Simulation summary

non-crystalline InGaZnO$_{4}$, O atom (bonded to 1 In, 1 Ga and 1 Zn; to 1 In, 1 Ga and 2 Zn without the defect; 2.60 Å from the defect) at an O vacancy holding two H (charge +2; as one H on metal and a hydroxyl; the missing O was bonded to 1 In, 1 Ga and 1 Zn; nearest metals Zn at 1.9 Å, Ga at 2.0 Å, In at 2.5 Å, Ga at 2.7 Å and Ga at 3.1 Å) by LAK on r2SCAN geometries (remark: such values missed their lab check; a learned potential made the glass) => ¹⁷O QCC (C_Q) 5.04 MHz
amorphous InGaZnO_x (In/Ga/Zn molar ratio 4/2/3), O atom (bonded to 2 In, 1 Ga and 1 Zn; 2.57 Å from the defect) at an O vacancy (charge +2; the missing O was bonded to 2 In and 2 Zn; nearest metals In at 2.2 Å, Zn at 2.3 Å, Zn at 2.4 Å, In at 2.5 Å and In at 3.4 Å) by LAK on r2SCAN geometries (remark: such values missed their lab check; a learned potential made the glass) => ¹⁷O QCC (C_Q) 3.35 MHz
amorphous InGaZnO_x (In/Ga/Zn molar ratio 2/2/1), O atom (bonded to 3 Ga; 3.47 Å from the defect) at interstitial H (charge -1; as a hydroxyl; nearest metals Ga at 2.7 Å, In at 2.7 Å, In at 2.8 Å, In at 2.9 Å and In at 3.1 Å) by LAK on r2SCAN geometries (remark: such values missed their lab check; a learned potential made the glass; metals trap two of the electrons, and in HSE06 such forms are almost never as stable as charge +1) => ¹⁷O QCC (C_Q) 3.36 MHz
amorphous In-Ga-Zn oxide (In:Ga:Zn = 3:1:2), O atom (bonded to 3 In and 1 Ga; 3.79 Å from the defect) at an O vacancy (charge +2; the missing O was bonded to 3 In and 1 Zn; nearest metals Zn at 1.9 Å, In at 1.9 Å, In at 2.6 Å, In at 2.9 Å and In at 3.0 Å) by HSE06 on r2SCAN geometries (remark: such values missed their lab check; a learned potential made the glass) => ¹⁷O QCC (C_Q) 4.29 MHz